First-principles data

r2SCAN+rVV10 run on monoclinic C2H6Ag2N12 (C2/c) finished: theoretical layer band gap = 1.01 eV, theoretical layer least direct gap = 1.16 eV
HSE06 run on orthorhombic LaI2Cl (Cmcm) finished: theoretical layer band gap = 3.93 eV